Calculated properties

D023 ZrAl₃, (100) surface plane, 8.0 Å film by r²SCAN (remark: doubtful) => density of states within about 0.2 eV of the Fermi level 0.461 states/eV per atom
trigonal PtCu₂Al₂ (No. 156), (112̄0) surface plane, 8.1 Å film by r²SCAN-L => density of states within about 0.2 eV of the Fermi level 0.430 states/eV per atom
HfTa2Nb2, (0001) film, about 10 Å thick (on the ordered crystal's own axes), with V for the outermost Ta by rev-vdW-DF2 => density of states within about 0.2 eV of the Fermi level 1.337 states/eV per atom, spin polarisation near the Fermi level -16.63 %, largest spin moment on one atom 1.407 μB
LaAu2Zn2 (I4/mmm), (100) surface, 4.1 Å film by r²SCAN+SOC (remark: doubtful) => density of states within about 0.2 eV of the Fermi level 0.686 states/eV per atom